DFT results

We ran HSE06 on a phosphorus atom occupying a silicon lattice site (P_{Si}) in beta-silicon nitride (charge 0, spin 1/2, about C1 symmetry, nucleus: N with 1 P at 1.68 Å and 2 Si at 1.74 to 1.76 Å, 1.68 Å from the atom with the most spin) (remark: this charge is never the stable one) and found that its ¹⁴N Fermi contact hyperfine constant is 52.4 MHz, its ¹⁴N anisotropic hyperfine constant b (A∥ = a + 2b) is 2.23 MHz, its ¹⁴N NQCC is -2.85 MHz, its electric field gradient asymmetry parameter is 0.57, its spin density integrated over the atom's Voronoi cell is 0.076 electrons and its atomic s spin population ρ_s (PAW sphere) is 0.016 electrons.
We ran HSE06 on C on N's site next to C on N's site in Si2N2O in Cmc21 (charge +1, spin 1/2, about C1 symmetry, nucleus: N with 3 Si at 1.70 to 1.73 Å, 2.91 Å from the atom with the most spin) (remark: this charge is never the stable one) and found that its ¹⁴N Fermi contact hyperfine constant is 0.66 MHz, its ¹⁴N anisotropic hyperfine constant b (A∥ = a + 2b) is 1.20 MHz, its ¹⁴N NQCC is -1.99 MHz, its electric field gradient asymmetry parameter is 0.12, its spin density integrated over the atom's Voronoi cell is 0.021 electrons and its atomic s spin population ρ_s (PAW sphere) is 0.001 electrons.